DFT results

pristine Ge(100) in the p(2×2) buckled-dimer reconstruction after an uptake of 1.6 Br atoms nm⁻², recoil ejection of Br from the surface, PKA: outermost Br with 1 Br–Ge bond to the surface, E_PKA = 3.845 eV, direction: outward normal, cell: 1.28 nm², temperature: 0 K, one trajectory
functional: r2SCAN molecular dynamics
maximum restoring force on the Br atom: 1.93 eV/Å
height of the Br atom above its initial position when the force peaks: 0.51 angstrom
polar ejection angle θ as the Br clears the surface: 18 degrees
E_kin,∥(Br) on clearing the surface: 0.05 eV
kinetic energy Ek of the slab as the bromine atom comes free of the surface: 0.15 eV
max. displacement in the slab as the Br gets clear: 0.60 angstrom